Formula, Space group, Theory, Result
Nb5H4, I4/m, r2SCAN, Nb 4d electron count per atom (filled states) 4.2; centroid of the occupied Nb 4d PDOS (EF = 0) -2.07 eV; H 1s electron count per atom (filled states) 1.0; centroid of the occupied H 1s PDOS (EF = 0) -6.92 eV
MnFe4, I4/m, r2SCAN, Mn 3d electron count per atom (filled states) 5.7; centroid of the occupied Mn 3d PDOS (EF = 0) -2.02 eV; Fe 3d electron count per atom (filled states) 6.8; centroid of the occupied Fe 3d PDOS (EF = 0) -2.31 eV
rhombohedral Br6LaLiNa2, "R3, #146", r2SCAN+rVV10, "La 5d electron count per atom (filled states) 1.6; La 4f electron count per atom (filled states) 0.2; lanthanum 4f band centre (filled states only, valence band top at zero) -0.54 eV; Br 4p electron count per atom (filled states) 5.6; bromine 4p band centre (filled states only, valence band top at zero) -0.93 eV"
Fe2PaVO8, I-4m2, r2SCAN+U, "Fe 3d electron count per atom (filled states) 5.7; iron 3d band centre (filled states only, valence band top at zero) -5.85 eV; Pa 6d electron count per atom (filled states) 1.5; protactinium 6d band centre (filled states only, valence band top at zero) -4.13 eV; Pa 5f electron count per atom (filled states) 1.5; protactinium 5f band centre (filled states only, valence band top at zero) -2.50 eV"
tetragonal BiLaPd2Sn, "P4/nmm, #129", r2SCAN, Sn 5s electron count per atom (filled states) 1.4; centroid of the occupied Sn 5s PDOS (EF = 0) -7.80 eV; Sn 5p electron count per atom (filled states) 2.7; centroid of the occupied Sn 5p PDOS (EF = 0) -3.11 eV; Bi 6s electron count per atom (filled states) 1.6; centroid of the occupied Bi 6s PDOS (EF = 0) -11.53 eV
La2RhZn16, R3m, r2SCAN, La 5d electron count per atom (filled states) 3.2; centroid of the occupied La 5d PDOS (EF = 0) -2.05 eV; La 4f electron count per atom (filled states) 0.2; centroid of the occupied La 4f PDOS (EF = 0) -1.58 eV; Rh 4d electron count per atom (filled states) 8.8; centroid of the occupied Rh 4d PDOS (EF = 0) -2.17 eV
monoclinic Ga2PtZn8, "C2/m, #12", r2SCAN, Ga 4p electron count per atom (filled states) 3.2; centroid of the occupied Ga 4p PDOS (EF = 0) -3.76 eV
monoclinic CsFeSe3Zr, "P2_1/m, #11", r2SCAN+rVV10, "Cs 5p electron count per atom (filled states) 6.0; cesium 5p band centre (filled states only, valence band top at zero) -9.33 eV; Fe 3d electron count per atom (filled states) 6.6; iron 3d band centre (filled states only, valence band top at zero) -2.60 eV; Zr 4d electron count per atom (filled states) 2.8; Se 4p electron count per atom (filled states) 4.8"